Simulation summary

(101) surface of α-cristobalite SiO2 with 4.9 Q³ silanols/nm², band of the torsion of OH bonded to Hf (one mode per cell) at the reacting site before the step Hf-O-H* + Ti(OMe)4 → Hf-O-Ti(OMe)3* + MeOH (earlier: HfCl4 binds at O-H and loses Cl as HCl, then H2O replaces the grafted group's Cl with OH, releasing HCl (three times)), simulation cell of 1.6 nm² by r²SCAN+rVV10 (remark: not checked against measurements; less sure, as it couples to atoms that were held) -> infrared band strength per cell for out-of-plane polarisation 24 km/mol